Computed values

gaseous Si(OH)2(OEt)2, name: diethoxydihydroxysilane by G0W0@ωB97X-D3(BJ)//ωB97X-D3(BJ) → binding energy of occupied level 13, counted from the highest, with levels of like energy grouped 16.6 eV, binding energy of occupied level 14, counted from the highest, with levels of like energy grouped 17.1 eV, binding energy of occupied level 15, counted from the highest, with levels of like energy grouped 17.9 eV, binding energy of occupied level 16, counted from the highest, with levels of like energy grouped 19.0 eV
gaseous GeMe2(NH2), name: amidodimethylgermanium by G0W0@ωB97X-D3(BJ)//ωB97X-D3(BJ) (remark: not checked against measurements) → binding energy of occupied level 13, counted from the highest, with levels of like energy grouped 22.1 eV, binding energy of occupied level 14, counted from the highest, with levels of like energy grouped 22.6 eV, binding energy of occupied level 15, counted from the highest, with levels of like energy grouped 26.2 eV